DFT results

Ir2Pd2CoNi3Si4 [Fmm2]; DFT (r2SCAN); cell parameter a 6.971 angstrom; length of lattice vector b 7.021 angstrom; lattice constant c 12.09 angstrom; density 10.60 g/cc; average distance from each atom to its closest neighbor 2.303 angstrom; shortest Co–X distance (X in the first shell) 2.236 angstrom